free-standing (100) slab of antipolar orthorhombic (Pbca) HfO2 with 6 cation layers, indexed on a 10.0 × 5.2 × 5.0 Å cell, at +3% biaxial strain, bare by r2SCAN on r2SCAN+rVV10 geometries (remark: not checked against measurements; it may have no barrier to the lower form; only metastable) => surface energy (mean of both faces, relative to the equally strained crystal) 1.91 J/m2, energy relative to the bulk monoclinic (P21/c) phase without strain 667.8 meV per cation, magnitude of the difference between its faces' vacuum levels 0.00 eV